Computed values

Ni$_3$Ga$_2$Ge$_3$O$_{12}$ in C2/m, no. 12 / HSE06 / maximum atomic magnetic moment μ$_{max}$ 1.70 μB / volume magnetization μ$_{0M}$ 0.00 T
GaCl$_3$ in R$\bar{3}$, no. 148 / r²SCAN+rVV10 / formation energy from the elements -1.4 eV per atom; vs experiment: GaCl3 (phase not stated): formation enthalpy -524.7 kJ/mol (298 K)
LaRu$_2$B$_2$ in Fddd, no. 70 / r²SCAN / surface energy γ of the lowest-energy face in its most stable termination 1.16 J m-2 / WF of the most easily formed facet in its most stable termination 2.34 eV
ScZrW2MoC5 in Pmn21, dilute Cu solute / r²SCAN / solution enthalpy ΔH$_{sol}$ of copper 3.00 eV / dissolution energy of copper at saturation 3.00 eV / volume change per Cu solute atom 8.4 Å3
Cu16In8Al7TcS32 in P-4, No. 81 / r²SCANh / calculated energy gap 1.5 eV
FeTe in Cmme / r²SCAN / theoretical density 5.70 g/cm³ / formation energy with respect to competing phases -86 meV per atom / cohesive energy E$_c$ 3.60 eV per atom; vs experiment: FeTe (P4/nmm): density 6.8 g/cm³, cohesive energy 650 kJ/mol (heats of formation)
K$_2$CuVSe$_4$ in Fddd, no. 70 / evGW0 from r²SCAN / evGW0 direct band gap 2.40 eV
MgMo$_9$Zn$_7$Al$_{18}$Ge in P1, no. 1 / OFR2 / formation energy from the elements -0.2 eV per atom
HgMoTe$_2$ in P6$_3$/mmc, no. 194, point defect H$_{i}$ / r²SCAN+rVV10, against HSE06's band edges / donor depth below E$_c$ 0.23 eV / acceptor transition level relative to the valence band maximum 1.35 eV / trap depth of the deepest defect level, relative to the nearest band edge 0.23 eV / ΔE$_{form}$(H_i, q = +1) at the VBM 0.33 eV
SbB$_4$As$_3$O$_{16}$ in R3, no. 146 / r²SCAN / compression modulus 29 GPa
Ge$_7$V$_3$O$_{20}$ in Cmmm, no. 65 / r²SCAN+U / net magnetic moment μ 0.0 μB/atom
Ca2AlSbO6 in P21/c, interstitial H / the study of a defect in DD-RSH-CAM (with r²SCAN+rVV10's lattice and size correction) / DD-RSH-CAM formation energy of H_i⁺ at the VBM referenced to H$_2$ gas -2.79 eV
Ni5Ta3O12 in Cc / r²SCAN+U / theoretical density 7.95 g/cm³ / formation energy with respect to competing phases 111 meV per atom
Li2MgSiTe2Se2 in P1, No. 1 / r²SCAN+rVV10 / formation energy from the elements -0.9 eV per atom
BeZnGa$_2$As$_2$Te$_2$(110) surface in P222$_1$, no. 17 / r²SCAN / valence band maximum below the vacuum level 5.3 eV
Na$_2$AuB$_5$O$_9$ in P2$_1$2$_1$2$_1$, no. 19 / r²SCAN / compression modulus 70 GPa